| Formula | Symmetry | Method | Remark | Formation energy per atom [eV per atom] |
|---|---|---|---|---|
| ordered Hf0.5Zr0.5PtSe2Te2 | C2/m | rVV10 | - | -0.56 |
| Sc2SeS2 | Fdd2 | vdW-DF3-opt2 | doubtful: it includes the strain energy of another functional's geometry | -2.00 |
| AgBaPdZn | R3m | r2SCAN | - | -0.42 |
| BaCuIn3 | I-4m2 | HSE06 | - | -0.31 |
| Au2Ba | P6/mmm | RPA@r²SCAN | - | -0.72 |
| AgGa2KS4 | I-42m | LDA | - | -0.72 |
| Au3W2Zn | P4/mmm | PET-OMat-S (machine-learned potential) | - | 0.25 |
| As2BeMgP2PbSn | P1 | r2SCAN | - | -0.25 |
| ordered Cs0.5Na0.5MgAs0.5P0.5 | Imm2 | PBEsol+D3(BJ) | - | -0.63 |
| Pb3S4Se2Sn3 | P3m1 | N12 | - | -0.40 |
| Ba2CaB2O6 | R-3m | PBEsol | - | -2.95 |
| AlGe | P-1 | MS0 | doubtful: it includes the strain energy of another functional's geometry | 0.00 |